DFT results

Ba4In3TcO12 (space group Im-3m)
functional: DFT-r2SCAN
shear modulus of elasticity: 70 GPa
elastic modulus (E): 178 GPa

Mg2HfTi2CN4 (space group Immm, No. 71)
functional: DFT-r2SCAN
shear modulus of elasticity: 163 GPa
elastic modulus (E): 390 GPa

Li2CaLa2Ta2SiO12 (space group I41/acd, No. 142)
functional: DFT-r2SCAN
shear modulus of elasticity: 73 GPa
elastic modulus (E): 182 GPa

CsRbGdLuO4 (space group Pmma, No. 51)
functional: r²SCAN+rVV10
shear modulus of elasticity: 49 GPa
elastic modulus (E): 124 GPa

PtTi9O20 (space group P21212, No. 18)
functional: DFT-r2SCAN
shear modulus of elasticity: 95 GPa
elastic modulus (E): 251 GPa

MoB2O6 (space group P21)
functional: r²SCAN+U+rVV10
shear modulus of elasticity: 22 GPa
elastic modulus (E): 54 GPa

HgGeF6 (space group R-3, No. 148)
functional: DFT-r2SCAN
shear modulus of elasticity: 13 GPa
elastic modulus (E): 35 GPa

Pd2InAl (space group P4/mmm, No. 123)
functional: DFT-r2SCAN
shear modulus of elasticity: 47 GPa
elastic modulus (E): 128 GPa

Nd2Ni2Sn (space group Immm)
functional: DFT-PBEsol
shear modulus of elasticity: 26 GPa
elastic modulus (E): 70 GPa

RbSc2Hf4B10O2 (space group P-6m2, No. 187)
functional: DFT-r2SCAN
shear modulus of elasticity: 150 GPa
elastic modulus (E): 359 GPa

TaIr7 (space group P-6m2, No. 187)
functional: DFT-r2SCAN
shear modulus of elasticity: 219 GPa
elastic modulus (E): 546 GPa

Ca2Lu6Hf2Te15 (space group P-1, No. 2)
functional: DFT-r2SCAN
shear modulus of elasticity: 16 GPa
elastic modulus (E): 39 GPa